First-principles data

Compound; System; Functional; Remark; Result
Si46N32C26H28 model of a-SiCN:H at 21 at% H; reaction Si-N + NH3 → Si-NH2 + H-N of one molecule with one Si-N bond, mean over 3 typical bonds; PBE0-D3(BJ) on r²SCAN+rVV10 geometries; "barely checked against measurements; the glass is a bond-switching model; this glass's gap and easiest reactions may be those of defects; probably about 0.2 eV too low, to judge by coupled cluster on molecules; many such bonds gave no path; at some sites the attacked bond doesn't fully break; at some sites the search may have missed a lower form; at some sites a higher saddle may lie on the way"; E_TS (vs. free gas + empty glass) 2.39 eV
amorphous HfO2 with 6.7 OH/nm²; "reaction Hf(NMe2)4 → HfC8H24N4(H)* (in which the surface's O-H bond parts, with what it took from the surface in brackets; Hf(NMe2)4 = tetrakis(dimethylamido)hafnium) at a full inhibitor layer of chlorotrimethylsilane (bound by SiMe3Cl + H* → SiC3H9* + HCl; 2.5 per nm²), less one molecule per cell,, 1.19 nm² cell"; HSE06-D3(BJ)//r²SCAN+rVV10; "not checked against measurements; one patch of a glass that a learned potential made"; "apparent barrier (transition state vs. separated reactants) -0.99 eV; activation energy E_a referenced to the adsorbed state 0.30 eV; E_TS(inhibited) − E_TS(uninhibited), each at its best site 1.49 eV"